DFT results

Zr2N2O (I4/mmm) was studied in r²SCAN, where its theoretical minimum vertical band gap equals 2.388 eV.

Within HISS, a (11-20) slab of ordered NaNbSe1.5S0.5 (P3m1) (d_slab = 5.2 Å) is found to have a theoretical minimum vertical band gap of 0.993 eV.

Within HSE06, RbSrSb (P4/nmm) is found to have a theoretical minimum vertical band gap of 1.852 eV.

Within HISS, a (10-11) slab of ecandrewsite (ZnTiO3) (d_slab = 8.4 Å) is found to have a theoretical minimum vertical band gap of 5.344 eV. Measurements on bulk ZnTiO3 (R-3) find a band gap of 3.1 eV.

A (100) slab of Ba2InO3Br (P4/nmm) (d_slab = 10.6 Å) was studied in r²SCAN+D3(BJ)+SOC, where its theoretical minimum vertical band gap equals 2.002 eV.

A (010) slab of HgN2 (C2/m) (d_slab = 8.7 Å) was studied in LDA, where its theoretical minimum vertical band gap equals 1.918 eV.

Within HISS, a freestanding sheet of In3Ga3STe5 (Cm) (2L) is found to have a theoretical minimum vertical band gap of 1.899 eV and a reciprocal of the direction-averaged inverse hole effective mass of 0.767 m0.

Within HISS, the (10-10) surface of GaF3 (R-3c) (7.2 Å film) is found to have a theoretical minimum vertical band gap of 7.819 eV. Measurements on bulk GaF3 (rhombohedral, R-3c) find a band gap of 9.6 eV.

Within HSE06, a (010) slab of ordered In0.4Al0.6P0.8Sb0.2 (Cm) (d_slab = 4.1 Å) is found to have a theoretical minimum vertical band gap of 2.669 eV.

A (010) slab of CsH2N (P21/m) (d_slab = 10.4 Å) was studied in HSE12s, where its theoretical minimum vertical band gap equals 2.844 eV.

AgBSe2 (P-1) was studied in r²SCAN+D3(BJ), where its theoretical minimum vertical band gap equals 1.173 eV.

Within HSE06, a thin (010)-oriented layer of Bi5Sb7 (~13 Å thick ({11-20} of the parent hexagonal lattice), outermost Sb replaced by P) is found to have a theoretical minimum vertical band gap of 0.641 eV.